Calculated properties

tetragonal MgTaPt2 (110) surface in #123, 10.1 Å thick film; HISS+SOC; work function: 4.57 eV